We ran LAK on orthorhombic Ta2WZrC4 [Cmmm] (on the lattice of Ta2WTiC4) and found that its density of states within about 0.2 eV of the Fermi energy is 0.266 states/eV per atom.

We ran optB88-vdW on trigonal Fe2CoIr6 [P-31m] and found that its density of states within about 0.2 eV of the Fermi energy is 1.062 states/eV per atom, its near-EF spin polarization is -10.20 % and its largest atomic spin magnetic moment is 2.623 μ_B.

When orthorhombic Hf3TiC4 [Cmmm] is calculated with DFT (LDA), the density of states within about 0.2 eV of the Fermi energy is 0.146 states/eV per atom.

We ran DFT-r2SCAN on A15 Cr3Pt (at 6 GPa) and found that its density of states within about 0.2 eV of the Fermi energy is 1.404 states/eV per atom.

When RuNi3Si2 [P4mm] is calculated with DFT-PBEsol, the density of states within about 0.2 eV of the Fermi energy is 0.611 states/eV per atom, the ħω_p (directional average) is 2.499 eV, the Drude plasma frequency for light polarized in the basal plane is 2.346 eV, the c-axis Drude plasma frequency is 2.781 eV, the directionally averaged resistivity–mean free path product is 21.67 10⁻¹⁶ Ω m² and the in-plane ρ0 × λ (⊥ c) is 24.00 10⁻¹⁶ Ω m².

When trigonal Zr2Ru [P-3m1] is calculated with TPSS, the density of states within about 0.2 eV of the Fermi energy is 1.190 states/eV per atom.

When tetragonal ZnPd5Al4 [P4/mmm] (on the lattice of MgPd5Al4) is calculated with DFT-r2SCAN, the density of states within about 0.2 eV of the Fermi energy is 0.324 states/eV per atom.

We ran DFT-r2SCAN on L21 HfCo2Sn and found that its density of states within about 0.2 eV of the Fermi energy is 0.182 states/eV per atom, its mean Fermi velocity ⟨vF⟩ is 5.510 10⁵ m/s, its near-EF spin polarization is 98.57 % and its largest atomic spin magnetic moment is 1.211 μ_B.

We ran vdW-DF-C09 on tetragonal SrMoF6 [I4/m] (+1% uniaxial strain along [110]) and found that its density of states within about 0.2 eV of the Fermi energy is 0.974 states/eV per atom, its near-EF spin polarization is 100 % and its largest atomic spin magnetic moment is 1.616 μ_B.

When Zn8PdPt [P4/m] is calculated with DFT-PBEsol, the density of states within about 0.2 eV of the Fermi energy is 0.208 states/eV per atom.

We ran r2SCAN+SOC on tetragonal MgPtGa3 [I4mm] and found that its density of states within about 0.2 eV of the Fermi energy is 0.317 states/eV per atom.

When tetragonal RuSn2 [I4/mcm] (+0.8% biaxial strain in the (100) plane) is calculated with r2SCAN-L, the density of states within about 0.2 eV of the Fermi energy is 0.622 states/eV per atom.

We ran optB88-vdW on hexagonal V2NSb [P6_3/mmc] and found that its density of states within about 0.2 eV of the Fermi energy is 1.102 states/eV per atom.

When C54 TiGe2 (-0.5% uniaxial strain along [001]) is calculated with WC, the density of states within about 0.2 eV of the Fermi energy is 0.363 states/eV per atom.

We ran DFT-r2SCAN on IrCu2Al4 [Cmmm] and found that its density of states within about 0.2 eV of the Fermi energy is 0.221 states/eV per atom.

When Cu2OSe [I-42d] is calculated with DFT (LDA), the density of states within about 0.2 eV of the Fermi energy is 0.864 states/eV per atom.